Simulation summary

According to r²SCAN, scandium silicide (Sc<sub>5</sub>Si<sub>3</sub>) (P6<sub>3</sub>/mcm) (face: (1 0 0), element: Si, rich: Si) has a surface energy of the most stable (100) termination in the Si-rich limit of 1.61 J/m2 and a share of Si in (100) as seen from above at the Si-rich limit of 37 %.